Computed values

| formula | space group | case | method | remark | result |
|---|---|---|---|---|---|
| HfZrO4 | Pc | germanium-for-hafnium substitution, spin magnetic moments of 1 and 0 μB in charge states -1 and -2, respectively | DD-r²SCAN | one charge is never the lowest (negative U) | (−/2−) charge transition level above the VBM 4.10 eV; (−/2−) charge transition level below the CBM 2.23 eV |
| alpha-quartz SiO2 | - | complex of a tin-for-silicon substitution and a hydrogen interstitial defect, ground-state configuration in each charge state | r²SCAN | not checked against measurements | acceptor ionization energy (0/−) 3.57 eV |